Simulation summary

HSE06 hybrid DFT run on NiTi (P-3), +0.5% uniaxial strain along [0001] finished: calculated energy gap = 0.00 eV [observed: unstrained NiTi (austenite, Pm-3m): band gap = 0 eV (metallic, no gap)]
HSE06+D3 run on stibnite Sb2S3 (Pnma), +0.75% shear strain between [001] and [010] finished: calculated energy gap = 1.86 eV [observed: unstrained Sb2S3 (stibnite, Pnma): band gap = 1.72 eV]
HSE06 hybrid DFT run on ordered Hf0.5Ti0.5NiSi (R3m), (0001) in-plane biaxial strain of -0.5% finished: calculated energy gap = 0.96 eV
HSE06 hybrid DFT run on Cl6CoSn (R-3) finished: calculated energy gap = 3.36 eV
HSE06 hybrid DFT run on InScSe4Tl2 (P2/m) finished: calculated energy gap = 0.00 eV
HSE06 hybrid DFT run on Ca2Ag3Ga (R-3m) finished: calculated energy gap = 0.00 eV
r2SCANh run on AuF6Ru (P-31c) finished: calculated energy gap = 0.81 eV
DD-r2SCANH run on CaHgKSb (P-43m), in the KBaHgSb lattice finished: calculated energy gap = 1.46 eV
r2SCAN meta-GGA run on SrCa3MgIn3 (R-3m), R-3m order with 25% unlike pairs finished: calculated energy gap = 0.00 eV
PBE0 run on BaSr3O3 (Imm2), +1% biaxial strain in the (001) plane, other dimensions held finished: calculated energy gap = 1.18 eV
HSE12s run on Ru3Ti5 (P4/mmm), (100) in-plane biaxial strain of +0.8% finished: calculated energy gap = 0.00 eV
optB86b-vdW run on Sc2Ti6N (Fm-3m), -3% uniaxial strain along [001] finished: calculated energy gap = 0.00 eV
vdW-DF-cx run on CaIrPb2 (Cmcm), (001) in-plane biaxial strain of +2% finished: calculated energy gap = 0.00 eV
BLYP run on IrSiTa (Pnma) finished: calculated energy gap = 0.00 eV
HSE06 hybrid DFT run on ScInSe2 (P-3m1), on the lattice of ScInTe2 finished: calculated energy gap = 0.66 eV
TPSS run on Cd2MgO6W (P21/c) finished: calculated energy gap = 2.63 eV
DFT (PBEsol) run on Hf8NiPd (P4/mmm), +1% [110] uniaxial strain finished: calculated energy gap = 0.00 eV
GW (G0W0@r2SCAN) run on Rb2PdH6 (Fm-3m) finished: calculated energy gap = 6.17 eV
HSE06 hybrid DFT run on PbTh (P4/mmm) finished: calculated energy gap = 0.00 eV
r2SCAN+D4 run on C16H8F6O6S2 (P-1), at 1.5 GPa finished: calculated energy gap = 1.88 eV
HSE06 hybrid DFT run on F6NaRhSr (P312), (0001) in-plane biaxial strain of +0.8% finished: calculated energy gap = 4.67 eV
DFT (PBEsol) run on Fe3Mn3Pt2 (R-3m) (remark: not the ground state) finished: calculated energy gap = 0.00 eV
HSE06 hybrid DFT run on GaMn2Nb (Fm-3m), spins antiparallel between neighbouring (001) planes finished: calculated energy gap = 0.00 eV
r2SCAN meta-GGA run on CdPb4Se5 (I4/mmm), +2% biaxial strain in (110), no Poisson relaxation finished: calculated energy gap = 0.72 eV